DFT results

Within PBE+D3(BJ), a 2D form of TiSeTe (P3m1) (3 monolayers) is found to have an electronic density of states near the Fermi level (within about 0.2 eV) of 0.423 states/eV per atom.

TiMoSi2 (Pmn21) was studied in DFT-r2SCAN, where its electronic density of states near the Fermi level (within about 0.2 eV) equals 0.438 states/eV per atom.

The (001) surface of Cu2As (P4/nmm) (17.8 Å film) was studied in PBEsol+D3(BJ), where its electronic density of states near the Fermi level (within about 0.2 eV) equals 0.412 states/eV per atom.

The (110) surface of Li3In (Fm-3m) (7.0 Å film) was studied in DFT-PBE (remark: doubtful), where its electronic density of states near the Fermi level (within about 0.2 eV) equals 0.434 states/eV per atom.

Within DFT (LDA), the (100) surface of ScZr3Si4 (Imm2) (5.7 Å film) is found to have an electronic density of states near the Fermi level (within about 0.2 eV) of 0.757 states/eV per atom.

A (0001)-oriented surface of LiZn3 (P63/mmc) (8.6 Å thick layer) was studied in PBEsol+D3(BJ), where its electronic density of states near the Fermi level (within about 0.2 eV) equals 0.294 states/eV per atom.

Within DFT-r2SCAN, a (010)-oriented surface of Ni2PAs (C2/m) (3.5 Å thick layer) (remark: doubtful) is found to have an electronic density of states near the Fermi level (within about 0.2 eV) of 0.377 states/eV per atom.

A (010)-oriented surface of Ca2GaSb (Amm2) (6.9 Å thick layer) was studied in PBE+D4, where its electronic density of states near the Fermi level (within about 0.2 eV) equals 0.422 states/eV per atom.

A (110)-oriented surface of MnZn (Pm-3m) (8.3 Å thick layer) was studied in DFT-PBEsol, where its electronic density of states near the Fermi level (within about 0.2 eV) equals 0.930 states/eV per atom, its spin polarisation near the Fermi level equals -60.20 % and its maximum spin magnetic moment on a single atom equals 3.270 μB.

The (010) surface of CoNiB2 (Amm2) (4.3 Å film) was studied in DFT-r2SCAN, where its electronic density of states near the Fermi level (within about 0.2 eV) equals 0.596 states/eV per atom.

A (001)-oriented surface of C49 TiSi2 (7.1 Å thick layer) was studied in PW91, where its electronic density of states near the Fermi level (within about 0.2 eV) equals 0.449 states/eV per atom.

A (001)-oriented surface of Ta3Ge5Si (C2) (13.4 Å thick layer) was studied in DFT-r2SCAN, where its electronic density of states near the Fermi level (within about 0.2 eV) equals 0.605 states/eV per atom.